Simulation summary

Task: estimate the r²SCAN+rVV10 result for the reaction Ti(NMe2)4 → C8H23N4Ti* + H* (by C-H scission; Ti(NMe2)4 = tetrakis(dimethylamido)titanium) at a full inhibitor layer of (dimethylamino)trimethylsilane (bound by SiMe3(NMe2) → SiC5H14N* + ½ H2; 1.9 per nm²), less one molecule per cell, on bare ruthenium(0001) (1.57 nm² supercell) (remark: not checked against measurements; the inhibitors move aside, over an unknown barrier).
Answer: adsorbed-product state energy with respect to the isolated reactants -3.36 eV

Q: What does RPBE//rev-vdW-DF2 give for the reaction CH3CH2CH2* → CH3CHCH2* + H* on Cu(111) (remark: not checked against measurements)?
A: The reaction energy with each species adsorbed separately is 0.19 eV.

Task: estimate the RPBE//rev-vdW-DF2 result for the reaction Mo((CH3)3CN)2(N(CH3)2)2* → Mo(CH3C(CH2)(CH3)N)((CH3)3CN)(N(CH3)2)2* + H* on Mo(110) (remark: this method puts whole depositions too far uphill).
Answer: reaction energy with each species adsorbed separately -0.03 eV

Task: estimate the optB88-vdW//rev-vdW-DF2 result for the reaction Ta(CH3CH(CH2)CH3)Br4* + H* → TaBr4* + CH3CH(CH3)CH3* on Al-terminated Al3Ta(110) (remark: this method puts whole depositions too far uphill).
Answer: reaction energy with each species adsorbed separately -1.73 eV

Q: What does r²SCAN+rVV10 give for the reaction Zr(NMe2)4 → ZrC8H24N4(H)* (in which the surface's O-H bond parts, with what it took from the surface in brackets; Zr(NMe2)4 = tetrakis(dimethylamido)zirconium) on amorphous HfO2 with 6.7 OH per 100 Å² of surface (1.19 nm² supercell) (remark: not checked against measurements; one patch of a glass that a learned potential made)?
A: The adsorbed-product state energy with respect to the isolated reactants is -3.01 eV.

Task: estimate the optB88-vdW//rev-vdW-DF2 result for Ir(CH2CHCH2)(CO)3(ads) → Ir(CO)3(ads) + CH2CHCH2(ads) on Ir(111) (remark: this method puts whole depositions too far uphill; a bond is so stretched that an adsorbate may be little more than its pieces; a ligand is bound by another atom than usual).
Answer: reaction energy with each species adsorbed separately -0.51 eV

Task: estimate the rev-vdW-DF2//r²SCAN+rVV10 result for the reaction H2 → H* + H* on clean CoSi2(111) whose top three atomic planes are Si, Co and Si, in that order (1.10 nm² supercell) (remark: not checked against measurements).
Answer: adsorbed-product state energy with respect to the isolated reactants -0.55 eV

Q: What does RPBE//r²SCAN+rVV10 give for the reaction AsH2* + H* → AsH* + H2(g) (elimination from an adsorbed fragment; the group's H leaves with the other site's H, and its As atom bonds to that site) at the two atoms of one dimer (Si-AsH2 and Si-H) on Si(001)-(2×1):H surface, apart from the reacting sites (2.36 nm² surface cell) (remark: not checked against measurements)?
A: The net reaction energy to the desorbed, separated products is 0.78 eV, the ΔE_rxn (adsorbed products, before desorption) is 0.83 eV and the energy required to desorb the gaseous product is -0.06 eV.